DFT results

## H-covered In0.5Ga0.5P(001)-2×2, reaction InCH3(g) + H* → InH(CH3)* (insertion in a surface bond) at a surface P atom, one H on each dimer, 1.28 nm² cell
r2SCAN+rVV10 results
remark: one random arrangement of the alloy
R(In-P) in the transition-state geometry, new bond: 3.34 Å
R(In-H) in the transition-state geometry, new bond: 1.88 Å
TS bond length of the P–H bond that is cleaved: 1.80 Å
lower bound on the imaginary vibrational wavenumber of the transition state: 336 1/cm